First-principles data

According to DFT (PBEsol), the 60° dislocation with Burgers vector 1/2⟨110⟩ in cubic Rh in Fm-3m, cubic (b ∥ ⟨110⟩ with b = 1/2⟨110⟩, ξ ∥ ⟨110⟩, (111) glide plane, periodic array of dipoles with cores spaced 24 Å) (remark: not checked against measurements) has a (ΔV/V$_{bulk}$)_min of the atomic Voronoi cells at the core of -3.2 %, a maximum Voronoi volumetric strain of an atom in the core, relative to bulk of 7.3 % and a 25%-to-75% width of the edge component of the disregistry of 10.4 Å.